First-principles data

Task: estimate the HSE06 on r²SCAN geometries result for the recoil ejection of H from the surface of Si(111) with one H on every top Si atom and 5.2 per nm² of further H added (T = 0 K, cell area A = 1.15 nm², outward recoil ⊥ surface, outermost H bound to 1 surface Si) (remark: the same calculation in r2SCAN missed its lab check on differences between elements' cohesive energies).
Answer: unrelaxed removal energy of neutral H (all atoms fixed) 3.81 eV

Task: estimate the PBEsol on rescaled r²SCAN geometries result for an added fluorine atom in amorphous Ta₅₀Si₂₀N₃₀ (before zero-point correction, for one supercell, atom in its lowest-energy position 2.14 Å, 2.17 Å and 2.20 Å from three nearby Ta atoms) (remark: not checked against measurements; the glass itself settled at a site, which makes this unsure; a most stable site has a host atom moved to another place, and a lower one may have been missed; a learned potential made the glass).
Answer: solution energy per atom at the most stable site relative to F₂ gas -3.06 eV